Fe3Co2Ni in P-3m1 was studied in PBEsol, where its electronic DOS in a window of about ±0.2 eV centered on the Fermi energy equals 1.212 states/eV per atom, its spin polarization near the Fermi level equals -75.75 % and its max. atomic spin moment ms equals 2.699 Bohr magnetons.
FeInPI in P4mm was studied in rev-vdW-DF2, where its electronic DOS in a window of about ±0.2 eV centered on the Fermi energy equals 0.840 states/eV per atom, its mean Fermi velocity ⟨vF⟩ equals 3.461 10⁵ m/s, its spin polarization near the Fermi level equals -20.29 % and its max. atomic spin moment ms equals 1.513 Bohr magnetons.
Within vdW-DF-cx, Sn2InCu3Ag2 in Pm (-1% biaxial strain in the (100) plane) is found to have an electronic DOS in a window of about ±0.2 eV centered on the Fermi energy of 0.343 states/eV per atom.
OsK2Cl5Br in I4mm was studied in RPBE, where its electronic DOS in a window of about ±0.2 eV centered on the Fermi energy equals 0.685 states/eV per atom, its spin polarization near the Fermi level equals -100 % and its max. atomic spin moment ms equals 1.443 Bohr magnetons.
Within SCAN, CaIn2 in Fd-3m is found to have an electronic DOS in a window of about ±0.2 eV centered on the Fermi energy of 0.459 states/eV per atom.
Within LDA, CoRuTaTi in Pmmm (on the lattice of TiTaRuAl) is found to have an electronic DOS in a window of about ±0.2 eV centered on the Fermi energy of 1.317 states/eV per atom, a mean Fermi velocity ⟨vF⟩ of 2.681 10⁵ m/s, a spin polarization near the Fermi level of -30.04 % and a max. atomic spin moment ms of 1.132 Bohr magnetons.
A 2D sheet of NbSe2 (+1.5% uniaxial strain in its plane, at right angles to a shortest lattice vector) was studied in PW91, where its electronic DOS in a window of about ±0.2 eV centered on the Fermi energy equals 0.924 states/eV per atom.
BAlNP in P3m1 was studied in LDA+SOC, where its electronic DOS in a window of about ±0.2 eV centered on the Fermi energy equals 0.270 states/eV per atom.